At the r2SCAN with half a core hole level, an O atom (neighbours Ga at 2.02 Å (which has 5 O), In at 2.19 Å (5 O), In at 2.30 Å (6 O), In at 2.37 Å (6 O)) in amorphous ternary oxide containing indium and gallium in a mole ratio of 3 to 1 (defect-free, melt-quenched sample 6, broadened by 1 eV, energy scale aligned to the experimental peak of ZnO) (remark: not checked against measurements; a learned potential made the glass) shows an O K-edge XANES peak height (absolute cross section, peak 1 of 4) of 1.26 Mb, a σ_peak (O K-edge, 2nd of 4 peaks) of 0.87 Mb, an O K-edge absorption cross section at the 3rd of 4 peaks of 0.62 Mb and a cross section at the 4th of 4 maxima in the O K-edge XANES of 0.53 Mb.

According to r2SCAN with half a core hole, an O atom (neighbours Ga at 1.95 Å (which has 5 O), Zn at 2.02 Å (5 O), Zn at 2.04 Å (4 O), In at 2.25 Å (5 O)) in melt-quenched amorphous InGaZnO4 (quench rate 270 K/ps) (defect-free, melt-quenched sample 5, broadened by 1 eV, energy scale aligned to the experimental peak of ZnO) (remark: not checked against measurements; a learned potential made the glass) has an O K-edge XANES peak height (absolute cross section, peak 1 of 3) of 0.99 Mb, a σ_peak (O K-edge, 2nd of 3 peaks) of 0.87 Mb and an O K-edge absorption cross section at the 3rd of 3 peaks of 0.82 Mb.

According to r2SCAN with a full core hole, an O atom (neighbours Ga at 1.84 Å (which has 4 O), Zn at 1.87 Å (3 O), Zn at 1.94 Å (4 O); 2.41 Å from the defect) at an O vacancy (charge +2; the missing O was bonded to 1 Ga and 3 Zn; nearest metals Zn at 2.1 Å, Zn at 2.2 Å, Zn at 2.3 Å, Ga at 2.4 Å and Zn at 3.5 Å) in amorphous Ga-Zn oxide (Ga:Zn = 1:5) (1 eV broadening, energy scale calibrated to ZnO's measured peak) (remark: not checked against measurements; a learned potential made the glass; includes a lasting rearrangement of the glass) has an O K-edge XANES peak height (absolute cross section, peak 1 of 3) of 0.77 Mb, a σ_peak (O K-edge, 2nd of 3 peaks) of 1.07 Mb and an O K-edge absorption cross section at the 3rd of 3 peaks of 0.39 Mb.

According to r2SCAN with half a core hole, an O atom (neighbours Ga at 1.83 Å (which has 4 O), Ga at 1.95 Å (5 O), In at 2.07 Å (4 O); 2.74 Å from the defect) at an O vacancy (charge +2; the missing O was bonded to 1 In and 2 Ga; nearest metals Ga at 2.2 Å, Ga at 2.4 Å, Ga at 2.8 Å, Ga at 2.8 Å and In at 2.9 Å) in amorphous ternary oxide containing indium and gallium in a mole ratio of 1 to 5 (broadening width 1 eV, energies corrected to reproduce the experimental peak in ZnO) (remark: not checked against measurements; a learned potential made the glass) has an O K-edge XANES peak height (absolute cross section, peak 1 of 4) of 1.18 Mb, a σ_peak (O K-edge, 2nd of 4 peaks) of 0.94 Mb, an O K-edge absorption cross section at the 3rd of 4 peaks of 0.49 Mb and a cross section at the 4th of 4 maxima in the O K-edge XANES of 0.56 Mb.